Computed values

Within AM05, the (11-20) surface of SrNiCu2 in R3m (10.3 Å film) is found to have a work function φ of 2.8 eV. Within r²SCAN, Se substituting for I (5-fold site) in CsCaI3 in Cmcm (1 in 18) is found to have a net spin magnetic moment per cell of 1 μB and a largest local spin magnetic moment μ_spin of 0.702 μB. Within PBEsol+SOC, fluorite AmO2 is found to have a largest local spin magnetic moment μ_spin of 4.848 μB and a largest magnitude of the atomic orbital moment μ_L of 1.613 μB. Within r2SCAN+SOC, Cd_Au in Au2NiSc3 in P4/mmm (1 of 8 replaced) (remark: doubtful) is found to have a ΔE_sub of 1.2 eV. Within MACE-MPA-0 (machine-learned potential), the (100) face of ZnTi5Sb2 in I4/mcm (film 10.4 angstroms in thickness) is found to have a specific surface energy of 1.3 J m-2. LaPd4ZnAl2 in R-3m was studied in r²SCAN, where its lattice parameter a equals 4.269 angstrom and its c lattice constant equals 26.73 angstrom. P substituting for Te (next to 6 Ca) in SrCa2Te3 in P-3m1 (8.33% P) was studied in GGA-PBEsol (remark: doubtful: the moment doesn't fit the electron count, so bands are partly filled on this k-mesh), where its net spin magnetic moment per cell equals 0.667 μB and its largest local spin magnetic moment μ_spin equals 0.210 μB. Within DFT-LDA, Cd_Ga (site 2 of 4) in δ-GaSe (12.5% Cd doping) (remark: doubtful) is found to have a net spin magnetic moment per cell of 0.003 μB and a largest local spin magnetic moment μ_spin of 0.002 μB. Y_La in La2BaO4 in Fd-3m (1 of 8 replaced) was studied in vdW-DF3-opt1 (remark: doubtful: it includes the strain energy of another functional's geometry), where its ΔE_sub equals -0.5 eV. The (100) surface of BaMg2Ga6 in Immm (4.3 Å film) was studied in HSE, where its computed energy band gap equals 0.0 eV. Within HSE, V_Ta× (3-fold site) in Al2Mo3Ta3C4 in P-3m1 (48-site supercell) (remark: doubtful: the cells may differ in a second way, such as a distortion that only some of them made, so their differences needn't come from the stated change) is found to have a D(E) averaged from about 0.4 eV below to about 0.4 eV above E_F of 0.326 states/eV per atom. The (010) face of Ga2IrLa5 in Pbam (film 6.0 angstroms in thickness) was studied in HSE12s, where its computed energy band gap equals 0.0 eV. In4As3Sb in P-4m2 was studied in HSE, where its computed energy gap between occupied and unoccupied states equals 0.166 eV. Within PBEsol+DMFT, Sn_Si (site 2 of 2) in TiWSi2C4 in P3m1 (25% Sn doping) is found to have a largest long-lived d-shell local moment in the paramagnetic state of 0.087 μB and a maximum instantaneous local moment of a d shell of 1.464 μB. Within GGA-PBEsol, TiSe in Pnma is found to have a D(E) averaged from about 0.4 eV below to about 0.4 eV above E_F of 0.615 states/eV per atom. Within HSE, Hg_Zn in stannite ZnCu2SiTe4 (1 of 4 replaced) is found to have a computed largest gap near E_F of 0.897 eV and a computed energy gap between occupied and unoccupied states of 0.897 eV. As measured, undoped ZnCu2SiTe4 (stannite, I-42m) has a band gap of 1.47 eV (300 K, direct). Within PET-OMAD-S (machine-learned potential), Zr2Ge in P-62m (remark: without LO-TO splitting) is found to have a highest Γ-point phonon frequency of 278 1/cm. The (010) surface of LaPd8In2 in P-1 (18.5 Å film) was studied in r²SCAN, where its work function φ equals 4.5 eV. N_i× in Al2NiIrMo12 in Pmm2 (32-site supercell) was studied in r2SCAN+SOC, where its D(E) averaged from about 0.4 eV below to about 0.4 eV above E_F equals 0.692 states/eV per atom. Within MACE-MPA-0 (machine-learned potential), PbBa7Si4O16 in Pm is found to have a highest zone-center phonon frequency of the computed cell of 894.8 1/cm and an enthalpy of mixing ΔH_mix from the Pnma end members Ba2SiO4 and Pb2SiO4 of 2.732 meV atom⁻¹. Within HSE, a neutral Pb-on-Mg antisite in Cs2MgPb in Cmcm (32-atom cell) (remark: doubtful) is found to have a computed energy gap between occupied and unoccupied states of 0.176 eV. Within HSE, AlGa2P2Sb in Cm is found to have a computed min. direct gap of 1.554 eV. He_i× in Ga2Zn2Mn3 in C2/m (28-atom cell, μ_i = μ_i(pure element)) was studied in r²SCAN (remark: doubtful: it includes the strain energy of another functional's geometry), where its formation enthalpy equals 4.1 eV. Within r2SCAN+SOC, Si_Sb in NiBa2SbO6 in Fm-3m (1 of 4 replaced) is found to have a ΔE_sub of -1.0 eV.